Calculated properties

Calculations on rhombohedral AlGa3N3P in R3m with MACE-MPA-0 (machine-learned potential) yield a shear modulus (Hill average) of 59.66 GPa, a Young's modulus (Hill average) of 151.5 GPa, an elastic constant C11 of 200.7 GPa, an elastic constant C12 of 68.49 GPa, an elastic constant C13 of 57.62 GPa and an elastic constant C33 of 216.9 GPa.
Calculations on monoclinic NbLuS4 in C2/c with GGA-PBEsol yield a shear modulus (Hill average) of 36.27 GPa, a Young's modulus (Hill average) of 95.08 GPa, a highest zone-centre vibration of the computed cell of 430.5 cm⁻¹, a Poisson's ratio (Hill average) of 0.311, a longitudinal speed of sound in a polycrystal of 4.929 km/s and a transverse speed of sound in a polycrystal of 2.583 km/s.
With MACE-MPA-0 (machine-learned potential), we obtain for trigonal Cs3ClBr2 in P-3m1 a shear modulus (Hill average) of 4.85 GPa, a Young's modulus (Hill average) of 12.72 GPa, an elastic constant C11 of 17.66 GPa, an elastic constant C12 of 7.37 GPa, an elastic constant C13 of 9.05 GPa and an elastic constant C33 of 15.13 GPa.
Calculations on rhombohedral AlKC2O6 in R-3 with PET-OMat-S (machine-learned potential) yield a shear modulus (Hill average) of 37.49 GPa, a Young's modulus (Hill average) of 93.36 GPa, an elastic constant C11 of 184.1 GPa, an elastic constant C12 of 34.44 GPa, an elastic constant C13 of 32.88 GPa and an elastic constant C33 of 58.94 GPa.
Calculations on cubic Sn7InNi4 in P-43m with HSE06 hybrid DFT yield a shear modulus (Hill average) of 44.46 GPa, a Young's modulus (Hill average) of 114.9 GPa, a highest zone-centre vibration of the computed cell of 189.9 cm⁻¹, a Poisson's ratio (Hill average) of 0.293, a longitudinal speed of sound in a polycrystal of 4.293 km/s and a transverse speed of sound in a polycrystal of 2.325 km/s.
Calculations on monoclinic Sn5MgTe6 in C2/m with PET-OMat-S (machine-learned potential) yield a shear modulus (Hill average) of 20.41 GPa, a Young's modulus (Hill average) of 52.07 GPa, a Poisson's ratio (Hill average) of 0.276, a longitudinal speed of sound in a polycrystal of 3.318 km/s, a transverse speed of sound in a polycrystal of 1.846 km/s and an elastic Debye temperature of 192.9 K.
Calculations on Fr2SbIBr4 in I4mm with PET-MAD-S 1.6 (machine-learned potential) yield a shear modulus (Hill average) of 6.30 GPa, a Young's modulus (Hill average) of 16.03 GPa, an elastic constant C11 of 14.89 GPa, an elastic constant C12 of 7.55 GPa, an elastic constant C13 of 10.69 GPa and an elastic constant C33 of 21.88 GPa.
Calculations on orthorhombic BiGa2SbO8 in Cmmm with GGA-PBEsol yield a shear modulus (Hill average) of 85.92 GPa, a Young's modulus (Hill average) of 222.4 GPa, a Poisson's ratio (Hill average) of 0.294, a longitudinal speed of sound in a polycrystal of 6.356 km/s, a transverse speed of sound in a polycrystal of 3.431 km/s and an elastic Debye temperature of 507.5 K.
Calculations on MgCdHgS3 in Cm with PET-MAD-S 1.6+D3(BJ) (machine-learned potential) yield a shear modulus (Hill average) of 15.30 GPa, a Young's modulus (Hill average) of 42.31 GPa, a Poisson's ratio (Hill average) of 0.382, a longitudinal speed of sound in a polycrystal of 4.032 km/s, a transverse speed of sound in a polycrystal of 1.760 km/s and an elastic Debye temperature of 204.3 K.
With GFN1-xTB (tight binding), we obtain for rhombohedral Al3In2P2As3 in R3m a shear modulus (Hill average) of 14.55 GPa, a Young's modulus (Hill average) of 40.58 GPa, an elastic constant C11 of 95.98 GPa, an elastic constant C12 of 48.22 GPa, an elastic constant C13 of 43.54 GPa and an elastic constant C33 of 114.5 GPa.
With PET-OMat-S (machine-learned potential), we obtain for hexagonal Zn2Pt4HfY in P-6m2 a shear modulus (Hill average) of 46.97 GPa, a Young's modulus (Hill average) of 126.6 GPa, an elastic constant C11 of 213.5 GPa, an elastic constant C12 of 115.6 GPa, an elastic constant C13 of 93.82 GPa and an elastic constant C33 of 211.5 GPa.
Calculations on CsRbHfCl4Br2 in I-4m2 with GGA-PBEsol yield a shear modulus (Hill average) of 6.28 GPa, a Young's modulus (Hill average) of 15.93 GPa, a highest zone-centre vibration of the computed cell of 307.8 cm⁻¹, a Poisson's ratio (Hill average) of 0.268, a longitudinal speed of sound in a polycrystal of 2.195 km/s and a transverse speed of sound in a polycrystal of 1.235 km/s.
Calculations on TiTa2V3N6 in P3m1 with PET-OMat-S (machine-learned potential) yield a shear modulus (Hill average) of 224.3 GPa, a Young's modulus (Hill average) of 545.6 GPa, an elastic constant C11 of 618.4 GPa, an elastic constant C12 of 151.6 GPa, an elastic constant C13 of 145.8 GPa and an elastic constant C33 of 769.7 GPa.
With SevenNet-0+D3(BJ) (machine-learned potential), we obtain for orthorhombic silver antimony disulfide in Pnma a shear modulus (Hill average) of 8.46 GPa, a Young's modulus (Hill average) of 23.68 GPa, a Poisson's ratio (Hill average) of 0.400, a longitudinal speed of sound in a polycrystal of 3.067 km/s, a transverse speed of sound in a polycrystal of 1.250 km/s and an elastic Debye temperature of 149.2 K.
With PET-MAD-S 1.6+D3(BJ) (machine-learned potential), we obtain for monoclinic Sn2Zn2Cu4SeS7 in Pm a shear modulus (Hill average) of 27.97 GPa, a Young's modulus (Hill average) of 74.56 GPa, a highest zone-centre vibration of the computed cell of 348.3 cm⁻¹, an energy of mixing from Cu2ZnSnS4 and Cu2ZnSnSe4 in the Pmn21 structure of 2.727 meV/atom, a Poisson's ratio (Hill average) of 0.333 and a longitudinal speed of sound in a polycrystal of 4.810 km/s.
With GGA-PBEsol, we obtain for orthorhombic BeLi2S2 in Ibam a shear modulus (Hill average) of 25.28 GPa, a Young's modulus (Hill average) of 64.28 GPa, a highest zone-centre vibration of the computed cell of 606.9 cm⁻¹, a Poisson's ratio (Hill average) of 0.272, a longitudinal speed of sound in a polycrystal of 6.329 km/s and a transverse speed of sound in a polycrystal of 3.545 km/s.
With PET-OMat-S (machine-learned potential), we obtain for hexagonal Na2K4PAs in P-6m2 a shear modulus (Hill average) of 9.90 GPa, a Young's modulus (Hill average) of 24.46 GPa, an elastic constant C11 of 32.31 GPa, an elastic constant C12 of 11.24 GPa, an elastic constant C13 of 7.69 GPa and an elastic constant C33 of 23.31 GPa.
Calculations on trigonal OsCaBaO6 in P3 with GGA-PBEsol yield a shear modulus (Hill average) of 36.87 GPa, a Young's modulus (Hill average) of 95.65 GPa, a highest zone-centre vibration of the computed cell of 794.1 cm⁻¹, an energy of mixing from Ca2OsO6 and Ba2OsO6 in the P-3 structure of 35.02 meV/atom, a Poisson's ratio (Hill average) of 0.297 and a longitudinal speed of sound in a polycrystal of 4.394 km/s.
Calculations on In5PAs4 in I-4 with GFN1-xTB (tight binding) yield a shear modulus (Hill average) of 15.85 GPa, a Young's modulus (Hill average) of 43.41 GPa, an elastic constant C11 of 72.76 GPa, an elastic constant C12 of 44.54 GPa, an elastic constant C13 of 48.61 GPa and an elastic constant C33 of 69.50 GPa.
With PET-MAD-S 1.6+D3(BJ) (machine-learned potential), we obtain for I4Br3F in Imm2 a shear modulus (Hill average) of 4.87 GPa, a Young's modulus (Hill average) of 12.30 GPa, a highest zone-centre vibration of the computed cell of 294.5 cm⁻¹, an energy of mixing from IBr and IF in the Cmcm structure of 4.582 meV/atom and a Poisson's ratio (Hill average) of 0.264.
With PET-OMAD-S (machine-learned potential), we obtain for orthorhombic W3RuO8 in Immm a shear modulus (Hill average) of 103.3 GPa, a Young's modulus (Hill average) of 274.7 GPa, a highest zone-centre vibration of the computed cell of 830.8 cm⁻¹, a Poisson's ratio (Hill average) of 0.329, a longitudinal speed of sound in a polycrystal of 6.401 km/s and a transverse speed of sound in a polycrystal of 3.232 km/s.
With MACE-MPA-0 (machine-learned potential), we obtain for tetragonal InSrN in P4/nmm a shear modulus (Hill average) of 30.80 GPa, a Young's modulus (Hill average) of 76.97 GPa, an elastic constant C11 of 84.30 GPa, an elastic constant C12 of 27.64 GPa, an elastic constant C13 of 31.29 GPa and an elastic constant C33 of 118.5 GPa.
Calculations on rhombohedral InAgCuTlCl6 in R3 with GGA-PBEsol yield a shear modulus (Hill average) of 5.64 GPa, a Young's modulus (Hill average) of 15.29 GPa, a highest zone-centre vibration of the computed cell of 267.4 cm⁻¹, a Poisson's ratio (Hill average) of 0.355, a longitudinal speed of sound in a polycrystal of 2.429 km/s and a transverse speed of sound in a polycrystal of 1.151 km/s.
With PET-MAD-S 1.6 (machine-learned potential), we obtain for tetragonal Pt4Ti2HfP4 in I-42m a shear modulus (Hill average) of 35.55 GPa, a Young's modulus (Hill average) of 97.48 GPa, an elastic constant C11 of 161.9 GPa, an elastic constant C12 of 107.0 GPa, an elastic constant C13 of 106.9 GPa and an elastic constant C33 of 169.6 GPa.
With rVV10, we obtain for monoclinic PtTeO3 in P2_1/m a shear modulus (Hill average) of 18.57 GPa, a Young's modulus (Hill average) of 48.87 GPa, a highest zone-centre vibration of the computed cell of 651.3 cm⁻¹ and a Poisson's ratio (Hill average) of 0.316.
With MACE-MPA-0 (machine-learned potential), we obtain for tetragonal RhFe2Mo in I4/mmm a shear modulus (Hill average) of 85.33 GPa, a Young's modulus (Hill average) of 223.4 GPa, an elastic constant C11 of 273.5 GPa, an elastic constant C12 of 180.4 GPa, an elastic constant C13 of 152.1 GPa and an elastic constant C33 of 248.1 GPa.
With GGA-PBEsol, we obtain for trigonal GaB2P3 in P3m1 a shear modulus (Hill average) of 85.88 GPa, a Young's modulus (Hill average) of 209.1 GPa, an elastic constant C11 of 227.8 GPa, an elastic constant C12 of 55.55 GPa, an elastic constant C13 of 60.29 GPa and an elastic constant C33 of 314.7 GPa.
With DFT-LDA, we obtain for rhombohedral CaSrNCl in R-3m a shear modulus (Hill average) of 41.06 GPa, a Young's modulus (Hill average) of 102.3 GPa, an elastic constant C11 of 129.3 GPa, an elastic constant C12 of 40.04 GPa and an elastic constant C13 of 37.31 GPa.
Calculations on rhombohedral Cd5SSe3Te in R3m with Stillinger-Weber (force field) yield a shear modulus (Hill average) of 28.91 GPa, a Young's modulus (Hill average) of 73.05 GPa, an elastic constant C11 of 90.43 GPa, an elastic constant C12 of 31.88 GPa, an elastic constant C13 of 29.98 GPa and an elastic constant C33 of 98.56 GPa.
Calculations on monoclinic Hg4Se3Te in Cm with r2SCAN meta-GGA yield a shear modulus (Hill average) of 12.70 GPa, a Young's modulus (Hill average) of 34.78 GPa, a Poisson's ratio (Hill average) of 0.369, a longitudinal speed of sound in a polycrystal of 2.796 km/s, a transverse speed of sound in a polycrystal of 1.275 km/s and an elastic Debye temperature of 136.2 K.
With MACE-MPA-0 (machine-learned potential), we obtain for BaPd2Sn2 in C2/m a shear modulus (Hill average) of 16.47 GPa, a Young's modulus (Hill average) of 44.61 GPa, a Poisson's ratio (Hill average) of 0.354, a longitudinal speed of sound in a polycrystal of 3.129 km/s, a transverse speed of sound in a polycrystal of 1.486 km/s and an elastic Debye temperature of 167.7 K.
With rigid-ion Morse (force field), we obtain for monoclinic Zn4MgO5 in C2/m a shear modulus (Hill average) of 110.9 GPa, a Young's modulus (Hill average) of 277.5 GPa, a Poisson's ratio (Hill average) of 0.251, a longitudinal speed of sound in a polycrystal of 7.087 km/s, a transverse speed of sound in a polycrystal of 4.086 km/s and an elastic Debye temperature of 645.9 K.